First-principles data

crystal; space group; functional; remark; formation energy per atom [eV atom⁻¹]
tetragonal AuHf₂Ta; P4/mmm; optB88-vdW; doubtful: it includes the strain energy of another functional's geometry; -0.27